DFT results

β-Si3N4(0001) with 6.0 NH2/nm² and 6.0 NH/nm², band of the symmetric N-H stretch of weakly hydrogen-bonded NH2 bonded to Hf and Si (the higher in wavenumber of 2 such; one mode per cell) at the reacting site after the step N-HfCl2(NH2)* + NH3 → N-HfCl(NH2)2* + HCl (earlier: HfCl4 binds at N-H and loses Cl as HCl, then NH3 replaces the grafted group's Cl with NH2, releasing HCl), slab model with a cell area of 1.5 nm²; DFT (PBEsol) (remark: the product may have lower forms); average length of the stretching bonds 1.022 Å
rutile TiO2 [P42/mnm], Co on Ti's site, charge -2, spin 3/2, about D2h symmetry, nucleus: O with 3 Ti at 1.95 to 1.97 Å, 4.53 Å from the atom with the most spin, mean of 2 alike; HSE06 hybrid DFT; ¹⁷O isotropic hyperfine coupling constant -0.18 MHz; ¹⁷O anisotropic HFCC A_aniso (A∥ = A_iso + 2A_aniso) -0.18 MHz; electric quadrupole interaction constant eQV_zz/h of O-17 1.59 MHz; ηQ 0.65; integrated spin magnetization in the atom's Voronoi volume 0.002 electrons